monoclinic Cu2 Hf1 Te3(101) surface in Cc
functional: r²SCAN
γ$_{surf}$: 0.19 J m-2